First-principles data

C3 Cd2 Mg1 N6 [C2/m], (010)-oriented surface, 5.2-Å-thick slab | SevenNet-0 (machine-learned potential) | surface energy: 0.4 J/m2
CoFe [P21/m], (010) surface, 6.0 Å film | PBE | surface energy: 2.3 J/m2